DFT results

Formula; Space group; System; Functional; Isotropic hyperfine parameter a for ¹⁷O [MHz]; Anisotropic part b of the ¹⁷O hyperfine interaction (A∥ = a_iso + 2b) [MHz]; Electric quadrupole interaction constant eQV_zz/h of O-17 [MHz]; net unpaired spin inside the atomic Voronoi polyhedron [electrons]
HfZrO4; Pc; Au on Hf's site, polar orthorhombic phase, Hf and Zr in alternate (001) planes, charge 0, spin 1/2, about C1 symmetry, nucleus: O with 2 Hf at 2.04 to 2.12 Å and 1 Zr at 2.16 Å, 2.52 Å from the atom with the most spin; PBEsol on HSE06 geometries; -8.07; -10.7; 1.10; 0.069